Computed values

[r2SCAN+rVV10//rev-vdW-DF2] N₂H₄* → 2 NH₂* on Cp-precovered Mo(110) (2.3 Cp/nm²), supercell area of 1.75 nm² (remark: not checked against measurements): reaction energy E_rxn, non-interacting separate adsorbates = -3.02 eV
[optB88-vdW//r2SCAN+rVV10] amorphous SiO2 with 4.1 OH per nm², carrying the product of O-H* + Ru(EtCp)(dmpd) → O-Ru(EtCp)* + Hdmpd, reaction Ru(EtCp)* + H2 → RuH* + EtCpH, 1.45 nm² cell (remark: not checked against measurements; one patch of a glass that a learned potential made; the precursor's own reaction is doubtful; the reference surface isn't in its lowest form; the reference surface relaxed to a lower form; the slab has a lower form): energy change of reaction from isolated reactants to adsorbed products = -0.01 eV
[r2SCAN+rVV10//rev-vdW-DF2] the reaction Ru(CH2C(CH)CH2)(cymene)* → Ru(cymene)* + CH2C(CH)CH2* on Ru(0001), cymene: p-cymene (remark: this method puts whole depositions too far uphill): reaction energy E_rxn, non-interacting separate adsorbates = 0.03 eV
[HSE06-D3(BJ)//r2SCAN+rVV10] H-terminated Si(001)-(2×1) under +3.0% in-plane strain, reaction H* + H* → H2(g) (recombinative desorption) with one atom from each of two neighbouring top atoms that aren't dimerised (SiH-H and SiH-H), 2.51 nm² surface cell (remark: not checked against measurements): net reaction energy to the desorbed, separated products = 0.28 eV, pre-desorption reaction energy (to adsorbed products) = 0.25 eV, desorption energy of the volatile product = 0.03 eV
[RPBE//r2SCAN+rVV10] clean TiSi2(001) with the C54 structure, reaction BuSH → C4H9S* + H* (by C-H scission; BuSH = butanethiol), 1.57 nm² supercell (remark: not checked against measurements; other bonds change too; the slab has a lower form): energy change of reaction from isolated reactants to adsorbed products = 0.75 eV
[ωB97M-V//r2SCAN+rVV10] a-HfO2 slab with 6.7 surface OH per nm², reaction [I]* + HfCp(NMe2)3 → NMe2* + [I]Hf(C5H5)(NMe2)2 (HfCp(NMe2)3 = (cyclopentadienyl)tris(dimethylamido)hafnium) at a full inhibitor layer of iodoethane (bound by EtI → C2H5* + I*; 1.7 per nm²), less one molecule per cell,, 1.19 nm² supercell (remark: not checked against measurements; one patch of a glass that a learned potential made; other bonds change too): energy of the separated products relative to the separated reactants = -0.60 eV
[rev-vdW-DF2] dissociation of adsorbed CCHCHCCHC to adsorbed CHCCHCHC and C on the Rh(111) surface with atomic iodine preadsorbed at a coverage of 3.0 nm⁻², surface cell area 1.01 nm² (remark: not checked against measurements): reaction energy E_rxn, non-interacting separate adsorbates = 0.00 eV
[optB88-vdW//rev-vdW-DF2] the reaction SiCl3I* → SiCl3* + I* on Si-terminated MnP-type RhSi(011) (axes b < a < c) (remark: not checked against measurements): reaction energy E_rxn, non-interacting separate adsorbates = -1.32 eV
[RPBE//rev-vdW-DF2] SiF3* → SiF2* + F* on W(110) (remark: not checked against measurements): reaction energy E_rxn, non-interacting separate adsorbates = 0.30 eV
[RPBE//r2SCAN+rVV10] otherwise clean 1 ML Ge/Si(001)-(2×1), reaction PH2* → PH* + H* (decomposition of an adsorbed fragment; the group's H moves to a surface Ge atom that is two bonds from its site, and its P atom bonds to a surface Ge atom that is two bonds from its site) at the two atoms of one dimer (Ge-PH2 and Ge-H), 2.36 nm² surface cell (remark: not checked against measurements; a state with two lone dangling bonds may have a lower, spin-polarized form): ΔE_rxn = 0.73 eV
[optB88-vdW//rev-vdW-DF2] dissociation of adsorbed MoNI3 into adsorbed MoI3 and N on Mo/N-terminated β-Mo2N(001) (remark: this method puts whole depositions too far uphill; the program warned about an electronic state): reaction energy E_rxn, non-interacting separate adsorbates = 0.58 eV
[rev-vdW-DF2] CHCHCHCHC(CH)O* → CHCHCHCHC(C)O* + H* on Ir(211) (remark: not checked against measurements): reaction energy E_rxn, non-interacting separate adsorbates = -0.13 eV
[HSE06-D3(BJ)//r2SCAN+rVV10] amorphous WO3 with 4.1 OH per nm² (a model of tungsten's native oxide), reaction butanal → butanal* (bound by its C and its O), 1.46 nm² cell (remark: not checked against measurements; one patch of a glass that a learned potential made): energy change of reaction from isolated reactants to adsorbed products = -0.61 eV
[rev-vdW-DF2] reaction CH4* → CH3* + H* on Al-terminated RuAl(100) precovered with 7.4 CH3 per nm², surface cell area 1.07 nm² (remark: not checked against measurements; the layer rearranges into a higher form than its reference, and a lower one may exist): reaction energy E_rxn, non-interacting separate adsorbates = 0.70 eV
[optB88-vdW//rev-vdW-DF2] decomposition of adsorbed CHC to adsorbed CH and adsorbed atomic carbon on Al/Co-terminated CoAl(110) (remark: not checked against measurements): reaction energy E_rxn, non-interacting separate adsorbates = 0.17 eV
[rev-vdW-DF2] the reaction Al(CH3)BrCl* → Al(CH3)Cl* + Br* on Al-terminated γ-TiAl(110) (remark: this method puts whole depositions too far uphill): reaction energy E_rxn, non-interacting separate adsorbates = 0.11 eV
[optB88-vdW//rev-vdW-DF2] the reaction Al(CH3)2F* → Al(CH3)2* + F* on Al/Ir-terminated IrAl(110) (remark: this method puts whole depositions too far uphill): reaction energy E_rxn, non-interacting separate adsorbates = 1.01 eV
[rev-vdW-DF2//r2SCAN+rVV10] otherwise hydrogen-covered (000-1) face of 4H-SiC with bilayer steps, reaction Br* + H* → HBr(g) (recombinative desorption) at an atom of a step's edge and the lower terrace's nearest (Si-Br and C-H), 2.62 nm² surface cell (remark: not checked against measurements; other bonds change too): net reaction energy to the desorbed, separated products = 4.43 eV, pre-desorption reaction energy (to adsorbed products) = 3.72 eV, desorption energy of the volatile product = 0.71 eV
[optB88-vdW//rev-vdW-DF2] splitting of CH3NH2* into CH3* and NH2* on the CoSi2(111) surface with silicon as the outermost layer (remark: not checked against measurements): reaction energy E_rxn, non-interacting separate adsorbates = -0.64 eV
[r2SCAN+rVV10//rev-vdW-DF2] dissociation of adsorbed TiHF into adsorbed TiH and F on the N/Ti-terminated TiN(100) surface (remark: this method puts whole depositions too far uphill): reaction energy E_rxn, non-interacting separate adsorbates = 1.39 eV
[optB88-vdW//rev-vdW-DF2] the reaction Cu(CH3N(CH3)CH2C(CH3)O)(dmap)* → Cu(dmap)* + CH3N(CH3)CH2C(CH3)O* on Cu(111), dmap: 1-dimethylamino-2-propoxide (remark: this method puts whole depositions too far uphill): reaction energy E_rxn, non-interacting separate adsorbates = 0.13 eV
[r2SCAN+rVV10] a-Si3N4 with 4.3 NH2/nm² and 4.3 NH/nm², reaction EtOH → OEt* + H* (by O-H scission, opening one of the surface's Si-N bonds; EtOH = ethanol), 1.16 nm² supercell (remark: not checked against measurements; its edge-sharing tetrahedra may be unusually reactive; one patch of a glass that a learned potential made; the slab has a lower form): ΔE_rxn (separated reactants → adsorbed products, surface annealed) = -1.10 eV
[optB88-vdW//rev-vdW-DF2] conversion of Ta(CH3CH(CH2)CH3)I4* to TaI4* plus CH3CH(CH2)CH3* on the Al3Ta(110) slab terminated by aluminum (remark: this method puts whole depositions too far uphill): reaction energy E_rxn, non-interacting separate adsorbates = -1.12 eV
[r2SCAN+rVV10] amorphous InGaZnO4 with an areal OH density of 6.9 groups/nm², reaction O-H* + O-AlMe(OiPr)* → (O)2Al(OiPr)* + CH4 (later ligand exchange; following O-H* + AlMe2(OiPr) → O-AlMe(OiPr)* + CH4; the grafted Al is bonded to two O of the surface), 1.16 nm² surface cell (remark: not checked against measurements; one patch of a glass that a learned potential made): net reaction energy to the desorbed, separated products = 1.00 eV, reaction energy to separated products at the most favorable site found = 0.75 eV, pre-desorption reaction energy (to adsorbed products) = 0.79 eV, desorption energy of the volatile product = 0.21 eV